Computed values

formula, space group, case, theory, electron effective mass [mₑ]
C6H3Cl3, C2/c, at 4 GPa, TASK, 3.31